DFT results

When TaMoS3Te (space group P3m1) (+2% (0001) biaxial strain) is calculated with r2SCAN+D3(BJ), the DOS spin polarization near EF is -21.87 %, the largest local spin magnetic moment μ_spin is 0.354 Bohr magnetons, the strain energy is 9.566 meV per atom and the average in-plane normal stress (+ tensile, − compressive) is 3.809 GPa. When Re3Ga (space group Fm-3m) is calculated with HSE06 (remark: doubtful), the Fermi velocity averaged over the Fermi surface is 3.827 10⁵ m/s. When tetragonal yttrium dicarbide (space group I4/mmm) (+2% (001) biaxial strain) is calculated with HISS, the density of states within about 0.2 eV of the Fermi energy is 0.220 states/eV per atom, the Fermi velocity averaged over the Fermi surface is 10.72 10⁵ m/s, the strain energy is 8.634 meV per atom and the average in-plane normal stress (+ tensile, − compressive) is 4.846 GPa. When Sr2BaIn (space group P4mm) (on the lattice of Sr2BaAl) is calculated with MS1, the density of states within about 0.2 eV of the Fermi energy is 0.720 states/eV per atom and the Fermi velocity averaged over the Fermi surface is 3.262 10⁵ m/s. When TiTaGaC (space group P-3m1) is calculated with r²SCAN, the atomic volume is 14 Å³ per atom. We ran r²SCAN on K2Cd2OSe2 (space group C2/m) and found that its atomic volume is 25 Å³ per atom. We ran r²SCAN on Ca2AuMg (space group P4/mmm) and found that its atomic volume is 26 Å³ per atom. We ran PBEsol on NbV2CN2 (space group Amm2) (on the lattice of NbMo2CN2) and found that its intrinsic resistivity at 300 K is 50 μΩ-cm.